DFT results

[r²SCAN] La2Si2Sb (R-3m): total magnetic moment per atom = 0.00 μ_B/atom
[r²SCAN] DyZr3N2 (R-3m) (remark: 4f moments left out; the magnetic order is undecided): total magnetic moment per atom = 0.05 μ_B/atom
[r2SCAN+rVV10] SiO2(NO2)(NO3) (R-3m): total magnetic moment per atom = 0.00 μ_B/atom
[r²SCAN] L12 Ni3Cu: total magnetic moment per atom = 0.43 μ_B/atom
[r²SCAN] SiO2 (silica) (I4/mcm): total magnetic moment per atom = 0.00 μ_B/atom
[r²SCAN] CrRu7Si8 (R3): total magnetic moment per atom = 0.00 μ_B/atom
[r²SCAN] Ti4B2N (C2/m): total magnetic moment per atom = 0.00 μ_B/atom
[r²SCAN] VFeAl (Imma): total magnetic moment per atom = 0.00 μ_B/atom
[r²SCAN] CaCu3Ni2W2O12 (Pn-3): total magnetic moment per atom = 0.00 μ_B/atom
[HSEsol] CsPaSe3 (Pnma): total magnetic moment per atom = 0.00 μ_B/atom
[r²SCAN] CoPd5Si2 (Pmn21): total magnetic moment per atom = 0.00 μ_B/atom
[PBEsol] Ni4Pd13Sn3 (P4/mmm) (remark: the magnetic order is undecided): total magnetic moment per atom = 0.19 μ_B/atom
[r²SCAN] Li2CaCrC2H2 (P63/mmc): total magnetic moment per atom = 0.00 μ_B/atom
[r²SCAN] Nb7Ge (Cmcm): total magnetic moment per atom = 0.00 μ_B/atom
[r2SCAN+rVV10] CrRuO5 (P21/c): total magnetic moment per atom = 0.00 μ_B/atom
[r²SCAN] ZrNb3Fe4Sb4 (P-43m): total magnetic moment per atom = 0.00 μ_B/atom